Computed values

crystal  symmetry  functional  result
Ba3PtAu2  Cmmm  r2SCAN meta-GGA  plasma frequency 4.12 eV; rms Fermi velocity 5.92 ×10⁵ m/s; resistivity times mean free path 18.4 ×10⁻¹⁶ Ω m²; lowest plasma frequency 3.97 eV; highest plasma frequency 4.35 eV; resistivity times mean free path along best axis 16.8 ×10⁻¹⁶ Ω m²
Sr2Zn15Al2  R-3m, no. 166  r2SCAN meta-GGA  unscreened plasma energy of free electrons 4.27 eV; least unscreened plasma energy over polarisations 4.17 eV; lowest plasmon 12.13 eV; plasmonic quality −ε1/ε2 at 633 nm 0.26; sunlight absorbed by an opaque piece 28 %; daylight through a 10 nm film 10 %
Ba5As2OSe  Cmc21, no. 36  r2SCAN+rVV10  hole mass (along a) 0.22 m_e; hole mass (along c) 0.89 m_e; hole mass (along b) 1.5 m_e
K2TiTeS2  Cmcm, no. 63  r2SCAN+rVV10  quadrupole coupling size (S) 2.37 MHz; highest NQR line (S) 1.25 MHz
TiMnAs2  P-3m1, no. 164  r2SCAN meta-GGA  electrons per atom (filled shells, As 4p) 4.0; band centre from the Fermi level (filled shells, As 4p) -3.46 eV
PdGaF6  P-1, no. 2  r2SCAN meta-GGA  bulk modulus 45 GPa
Ca2Pt5Si3  Ibam  r2SCAN meta-GGA  interband ε2 (0.5 eV) 94; interband ε2 (0.75 eV) 57; interband ε2 (1 eV) 34; interband ε2 (1.25 eV) 30; interband ε2 (1.5 eV) 21; interband ε2 (2 eV) 16
Sc2HfGa9  P4/mmm, no. 123  r2SCAN meta-GGA  plasma frequency 6.08 eV; rms Fermi velocity 8.34 ×10⁵ m/s; resistivity times mean free path 12.3 ×10⁻¹⁶ Ω m²; lowest plasma frequency 6.07 eV; highest plasma frequency 6.08 eV; resistivity times mean free path along best axis 12.1 ×10⁻¹⁶ Ω m²